1. SnGaNi₆ (space group P6̄m2), +2.4% (0001) biaxial strain: LDA (remark: doubtful) density of states within about 0.2 eV of the Fermi level 0.686 states/eV per atom